Simulation summary

formula & space group & theory & remark & result \\
\hline
Ti$_{2}$Ta$_{3}$Si$_{4}$ & P2$_{1}$/c & DFT-r2SCAN & - & interband part of Im ε(ω) at a photon energy of 0.5 eV 76; interband part of Im ε(ω) at a photon energy of 0.75 eV 49; interband part of Im ε(ω) at a photon energy of 1 eV 37; interband part of Im ε(ω) at a photon energy of 1.25 eV 29; interband part of Im ε(ω) at a photon energy of 1.5 eV 25; interband part of Im ε(ω) at a photon energy of 2 eV 19 \\
SrNiAl$_{4}$ & Cmcm & DFT-r2SCAN & - & mean Bader atomic volume of strontium 17.6 Å^3; mean Bader atomic volume of nickel 28.1 Å^3; mean Bader atomic volume of aluminum 16.5 Å^3 \\
CaCo$_{2}$SiP & I4mm & DFT-r2SCAN & metallic, and in good metals electrons carry most of the heat & electronic thermal conductivity LσT at 300 K (Wiedemann–Franz) 40 W/(m K); Pugh's ratio B/G 1.25; v$_{l}$ 6.75 km s⁻¹; sound velocity v$_{T}$ (shear mode) 4.20 km s⁻¹; mean sound velocity v$_{m}$ 4.63 km s⁻¹; θ$_{D}$ 568 K; theoretical minimum κ$_{L}$ 1.4 W/(m K) \\
ScZr2Cu3Al3 & Amm2 & DFT-r2SCAN & - & minimum copper–aluminum bond distance d$_{min}$ 2.52 Å; minimum scandium–copper bond distance d$_{min}$ 2.74 Å; minimum zirconium–copper bond distance d$_{min}$ 2.76 Å \\
elpasolite Rb$_{2}$KFeF$_{6}$ & - & r2SCAN+U & - & paramagnetic Curie temperature θ$_{p}$ -1.3 K \\
CsLiBeH4 & P21/m & DFT-r2SCAN & - & volume 15.3 Å^3/atom \\
Sr$_{2}$ScO$_{3}$Cl & P4/nmm & DFT-r2SCAN & - & abs(C$_{Q}$) for Cl 1.27 MHz; maximum chlorine nuclear quadrupole resonance (NQR) frequency 0.637 MHz \\
NbPd$_{6}$Ga & P4/mmm & DFT-r2SCAN & - & average Nb Bader charge 1.55 e; average Pd Bader charge -0.36 e; average Ga Bader charge 0.63 e \\
Mn$_{2}$CrSe$_{3}$S & Cm & DFT-r2SCAN & - & DOS at E$_{F}$ 0.25 per eV per atom \\
Y$_{2}$Sc$_{2}$BiP & I4mm & DFT-r2SCAN & - & Y-4d N(E$_{F}$) per eV per Y atom 0.73; Sc-3d N(E$_{F}$) per eV per Sc atom 0.80; Bi-6s N(E$_{F}$) per eV per Bi atom 0.005; Bi-6p N(E$_{F}$) per eV per Bi atom 0.042; P-3p N(E$_{F}$) per eV per P atom 0.071 \\
AgPbPuCl6 & P42nm & r2SCAN+rVV10 shifted to the HSE06 gap & - & n(E ⊥ c) at 589 nm 1.84; n (E ∥ c, λ = 589 nm) 1.87 \\
Ba$_{2}$AgZn$_{3}$Bi$_{4}$ & P-4m2 & r2SCAN+rVV10 & - & DOS at E$_{F}$ 0.30 per eV per atom \\
Pb$_{3}$TiO$_{6}$ & Cmc2$_{1}$ & DFT-r2SCAN & - & theoretical dE_g/d ln V -0.01 eV; theoretical direct-gap volume deformation potential a$_{V}$ 0.36 eV \\
Ti$_{4}$Co$_{8}$Ga$_{3}$Ge & R-3m & DFT-r2SCAN & - & net magnetization 0.00 μB per atom \\
Y$_{3}$ZnSi$_{3}$ & Imm2 & DFT-r2SCAN & - & G 66.3 GPa; tensile modulus 160 GPa; Poisson's ratio ν 0.21; mass per unit volume 4.72 g/cm^3; inverse volume compressibility 90.2 GPa; A^U 0.21 \\
C$_{9}$H$_{10}$F$_{6}$O$_{5}$ & P2$_{1}$ & r2SCAN+rVV10 shifted to the HSE06 gap & - & RI (long-wavelength limit) 1.49; high-frequency dielectric constant ε$_{∞}$ 2.21; RI at 589 nm 1.49; static electronic birefringence 0.035; birefringence at 589 nm 0.036; Abbe number 85 \\
Nb$_{4}$GaC$_{3}$ & P6$_{3}$/mmc & DFT-r2SCAN & - & bulk elastic modulus 231 GPa \\
K2AtBr & R-3m & DFT-HSE06 & - & theoretical electronic band gap 4.06 eV \\
Cu3NiSe4 & P-43m & DFT-r2SCAN & - & maximum integrated spin magnetization within an atomic sphere 0.87 μB \\
C6H12N6O9Pb & P-1 & r2SCAN+rVV10 & - & theoretical smallest direct gap 3.64 eV; theoretical band-gap energy (incl. SOC) 3.60 eV \\
Sc$_{6}$Ru$_{5}$As & Immm & DFT-r2SCAN & - & As 4p orbital occupancy per atom 3.9; arsenic 4p band centre (filled states only, Fermi level at zero) -4.01 eV \\
CrMnInC & P-3m1 & DFT-r2SCAN & - & Cr 3d orbital occupancy per atom 4.9; chromium 3d band centre (filled states only, Fermi level at zero) -2.59 eV; Mn 3d orbital occupancy per atom 5.6; manganese 3d band centre (filled states only, Fermi level at zero) -2.91 eV; In 5s orbital occupancy per atom 1.1; indium 5s band centre (filled states only, Fermi level at zero) -6.02 eV \\
Sc$_{4}$Se$_{3}$S$_{2}$ & C2/m & DFT-r2SCAN & - & real part of the dielectric function at 633 nm 2.9; imaginary part of the relative permittivity at 633 nm 1.5 \\
Rb$_{2}$Ce$_{2}$HfS$_{6}$ & C2/m & r2SCAN+rVV10 & - & absolute local spin moment on Ce including SOC 0.96 μB; total spin magnetic moment with spin-orbit coupling 1.98 μB per formula unit \\